Simulation summary

According to evGW@r2SCAN, CuCd2GaSe4 [Pmn21] has a lowest photon energy hν with α ≥ 10 μm⁻¹ of 2.538 eV, a reflectance at 589 nm of 22.98 %, an index of refraction at 589 nm of 2.818, an index of refraction at 193 nm of 2.201 and an extinction coefficient k at 193 nm of 1.685.
According to DFT-PBEsol, Ta2Bi2BaO9 [I4/mmm] has a lowest photon energy hν with α ≥ 10 μm⁻¹ of 3.505 eV, a reflectance at 589 nm of 21.24 %, an index of refraction at 589 nm of 2.709, an extinction coefficient k at 589 nm of 0.000, an index of refraction at 193 nm of 1.959 and an extinction coefficient k at 193 nm of 1.895.
According to DFT-r2SCAN, CdLi4N2 [C2/m] (+2.4% (0001) biaxial strain) has a lowest photon energy hν with α ≥ 10 μm⁻¹ of 2.263 eV, a reflectance at 589 nm of 28.01 %, an index of refraction at 589 nm of 3.230, an index of refraction at 193 nm of 1.430 and an extinction coefficient k at 193 nm of 1.118.
At the DFT-PBEsol level, Cs5AuO2Te [P4/mmm] (+1.5% uniaxial strain along [001]) shows a lowest photon energy hν with α ≥ 10 μm⁻¹ of 2.570 eV, a reflectance at 589 nm of 16.30 %, an index of refraction at 589 nm of 2.352, an extinction coefficient k at 589 nm of 0.058, an index of refraction at 193 nm of 1.572 and an extinction coefficient k at 193 nm of 1.022.